DFT results

We ran HSE06 on Zr on S's site in free-standing monolayer 1T-ZrS2 (remark: such values missed their lab check) and found that its double donor level (2+/1+) above E<sub>v</sub> is 1.09 eV, its double donor level (2+/1+) below E<sub>c</sub> is 0.96 eV and its (+2/+1) charge transition level relative to the vacuum level is -6.02 eV.
When zinc substituting for silicon in sinoite (disilicon dinitride oxide) (net spin 3 μB at charge +1 and 2 μB at charge 0, in a metastable form at charge 0) is calculated with HSE06 (remark: the spin is unsure), the donor level (1+/0) above E<sub>v</sub> is 0.55 eV and the donor ionization energy (1+/0) is 6.04 eV.
We ran DD-RSH-CAM on platinum substituting for magnesium in rock-salt magnesium oxide (remark: spin-orbit coupling matters here, and is left out; less sure for a partly filled d or f shell; the host's gap may be too wide) and found that its double donor level (2+/1+) above E<sub>v</sub> is 3.86 eV, its double donor level (2+/1+) below E<sub>c</sub> is 4.67 eV, its donor level (1+/0) above E<sub>v</sub> is 4.36 eV, its donor ionization energy (1+/0) is 4.17 eV, its acceptor ionization energy (0/1-) is 6.23 eV and its acceptor level (0/1-) below E<sub>c</sub> is 2.29 eV.
When boron substituting for dysprosium in cubic dysprosium oxide (on the 8a site with 6 O neighbours at a mean 2.28 Å) is calculated with G₀W₀@r2SCAN + r2SCAN relaxation energies (remark: an unsure finite-size correction; the carriers may be the host's own; a charge may not be stable; the host's gap may be too narrow; the carriers probably lie mostly on the host's atoms; not converged with the cell's size; not checked against measurements; 4f levels left out), the transition level (4+/3+) above E<sub>v</sub> is 0.94 eV.